First-principles data

r2SCAN predicts that a free-standing wire, 0.44 nm across and running along [10-10], of Al3Pd2 (P-3m1) (7 atoms per repeat, as Al4Pd3) (remark: partly reconstructed from the ideal cut; magnetic here, unlike the bulk, perhaps spuriously; another spin state competes) has a N(EF) of 0.313 states/(eV atom).
r²SCAN on PBEsol geometries gives silver atoms randomly occupying aluminum lattice sites in scandium trialuminide (Pm-3m) (5.8 per 100 lattice sites, or 8% of the Al sites) a N(EF) of 0.30 states/(eV atom).
r2SCAN predicts that a freestanding (0001) thin film (t = 3.94 nm) of titanium (P6_3/mmc) (17 atomic layers) (remark: magnetic here, unlike the bulk, perhaps spuriously; functionals differ widely on its moments) has a N(EF) of 0.796 states/(eV atom).
PBEsol + non-self-consistent spin-orbit coupling on rescaled r²SCAN geometries gives a freestanding (110) thin film (t = 2.29 nm) of platinum dialuminide (Fm-3m) (11 atomic layers) a N(EF) of 0.424 states/(eV atom).
PBEsol predicts that iridium atoms randomly occupying rhodium lattice sites in rhodium metal (Fm-3m) (25.0 per 100 lattice sites) has a N(EF) of 1.1 states/(eV atom).
PBEsol + non-self-consistent spin-orbit coupling on rescaled r²SCAN geometries predicts that a freestanding (100) thin film (t = 1.8 nm) of hafnium mononitride (Fm-3m) (8 atomic layers) has a N(EF) of 0.292 states/(eV atom).
RPBE on rescaled r²SCAN geometries predicts that a free-standing 0.23 nm thick (112) film of Al3Hf (I4/mmm) (D022 structure, 1 atomic layer) (remark: the relaxation wasn't fully converged; functionals differ widely on its moments) has a N(EF) of 1.02 states/(eV atom).
PBEsol on rescaled r²SCAN geometries predicts that a free-standing 0.45 nm diameter [10-10] nanowire of TaSi2 (P6222) (9 atoms per repeat, as Ta3Si6) (remark: partly reconstructed from the ideal cut) has a N(EF) of 0.638 states/(eV atom).